Computed values

We ran DFT-PBEsol on Co₇Cu₃ (space group Amm2, #38) and found that its net magnetic moment μ is 1.10 μ_B/atom.
We ran DFT-PBEsol on TiMo₃Co₈ (space group P-4m2, #115) (remark: doubtful) and found that its net magnetic moment μ is 0.30 μ_B/atom.
We ran PBEsol+U on TiYTa₂O₈ (space group C2, #5) and found that its net magnetic moment μ is 0.08 μ_B/atom.
We ran DFT-PBE on Ba₄NiZn (space group F-43m, #216) and found that its net magnetic moment μ is 0.04 μ_B/atom.
We ran DFT-PBE on Co2Si (space group Pnma) and found that its net magnetic moment μ is 0.13 μ_B/atom.
When CoCu₂ (space group P-3m1, #164) is calculated with PBE+D2, the net magnetic moment μ is 0.51 μ_B/atom.
When MnZn (space group Pm-3m, #221) (+2% (110) biaxial strain, out-of-plane dimension fixed) is calculated with DFT-PBE, the net magnetic moment μ is 1.42 μ_B/atom.
When Ni₂FeMo (space group P4/mmm, #123) is calculated with DFT-r2SCAN, the net magnetic moment μ is 0.98 μ_B/atom.
We ran DFT-PBE on FeNiB (space group Ima2) (at 4 GPa) and found that its net magnetic moment μ is 0.70 μ_B/atom.
When La₂Mn₅B₂ (space group R-3m, #166) is calculated with DFT-PBE, the net magnetic moment μ is 1.15 μ_B/atom.
When NiAs-type chromium monoantimonide (space group P6₃/mmc, #194) (ferromagnetic configuration) is calculated with DFT-r2SCAN, the net magnetic moment μ is 1.55 μ_B/atom.
We ran RPBE on CuBiF₄ (space group Cmmm, #65) (remark: doubtful: it relaxed to a cell whose proportions differ from the given one's by over 8%) and found that its net magnetic moment μ is 0.01 μ_B/atom.
We ran DFT-PBE on FeRhPtAl (space group Pmmm, #47) and found that its net magnetic moment μ is 0.94 μ_B/atom.
We ran r²SCANh on TlMnF3 (space group Pm-3m) (+0.75% uniaxial strain along [001]) and found that its net magnetic moment μ is 0.00 μ_B/atom.
When Mn₂Ta₂O₇ (space group Fd-3m, #227) (under biaxial strain of +1.6% in the (001) plane) is calculated with DFT-PBE (remark: not the ground state), the net magnetic moment μ is 0.91 μ_B/atom.
When Ni9Zn3O16 (space group C2) is calculated with DFT-r2SCAN, the net magnetic moment μ is 0.07 μ_B/atom.
We ran DFT-r2SCAN on Na₁₁Tl₃Mn₂O₉ (space group P3, #143) and found that its net magnetic moment μ is 0.40 μ_B/atom.
We ran DFT (LDA) on TaVO₄ (space group P-42₁m, #113) and found that its net magnetic moment μ is 0.33 μ_B/atom.
When ordered Mn₂Ga₀.₅Al₀.₅B₂ (space group Cmmm, #65) is calculated with WC, the net magnetic moment μ is 0.11 μ_B/atom.
When grattarolaite (Fe₃PO₇) (space group R3m, #160) (under biaxial strain of +1.2% in the (0001) plane) is calculated with DFT (LDA) (remark: not the ground state), the net magnetic moment μ is 1.36 μ_B/atom.
When C15b ZrNi₅ (under biaxial strain of +2.4% in the (111) plane) is calculated with PW91, the net magnetic moment μ is 0.10 μ_B/atom.
We ran PBE+U on a nanosheet of MnBi₂Te₄ (biaxial strain ε∥ = +0.8%) and found that its net magnetic moment μ is 0.71 μ_B/atom.
We ran PBE+U on Ba3Fe2Mn3O12 (space group P-62m) and found that its net magnetic moment μ is 0.95 μ_B/atom.
When MoVSe₄ (space group P-6m2, #187) is calculated with vdW-DF-cx, the net magnetic moment μ is 0.15 μ_B/atom.